Computed values

Formula & Symmetry & System & Theory & Remark & Result & observed \\
\hline
ordered CdSe$_{0.5}$Te$_{0.5}$ & Cm & -1% biaxial strain parallel to (001) & PBEsol & - & average volume per atom 30.8 Å^3/atom & - \\
L10 PdMn & P4/mmm & - & r2SCAN & not the ground state & D(E) averaged from about 0.2 eV below to about 0.2 eV above E$_F$ 0.329 states/eV per atom; avg. Fermi velocity v$_F$ 8.037 10⁵ m/s; spin polarization P close to the Fermi level -14.36 %; largest on-site spin moment 4.155 μ_B & PdMn (CuAuI type, P4/mmm): ordered moment = 4.4 μB (for Mn, 298 K, neutron diffraction) \\
AuAg$_2$Pb$_2$ & Cmce & - & PBEsol & doubtful & D(E) averaged from about 0.2 eV below to about 0.2 eV above E$_F$ 0.352 states/eV per atom & - \\
ordered Si$_{0.5}$Ge$_{0.25}$Sn$_{0.25}$ & P3m1 & +2.4% biaxial strain parallel to (10$\bar{1}$0) & SCAN & - & D(E) averaged from about 0.2 eV below to about 0.2 eV above E$_F$ 0.026 states/eV per atom & - \\
wurtzite LiF & - & - & PBE & - & static k value 4.5 & LiF (Fm-3m): static permittivity = 9.27 (298 K, static field) \\
AsPN$_2$Cl$_4$ & Cm & uniaxial [010] strain of +4.5%, laterally clamped & PBE+D3(BJ) & - & average electron effective mass 3.42 mₑ & - \\
ZrS$_2$ & - & isolated sheet, uniaxial ε = -1.5% along the shortest lattice translation & PBE0@PBE & - & electron affinity 4.54 eV & - \\
TiPdZn2 & Fm-3m & +1.6% uniaxial strain along [110] & AM05 & - & average volume per atom 13.9 Å^3/atom & - \\
InAlO$_3$ & R3c & +0.75% strain applied along the [1$\bar{1}$00] axis & LDA & - & harmonic mean of the directional hole effective masses 2.906 mₑ & - \\
SnGeSSe & Pmc2$_1$ & - & optB88-vdW & - & harmonic mean of the directional hole effective masses 0.400 mₑ & - \\
Sb$_2$SeTe$_2$ & - & isolated sheet & LDA & - & lowest zone-center optical phonon frequency (negative if imaginary) 51.76 cm⁻¹ & - \\
KBa$_3$V$_4$O$_{12}$ & Pmmm & - & PBE+U & - & average volume per atom 12.4 Å^3/atom & - \\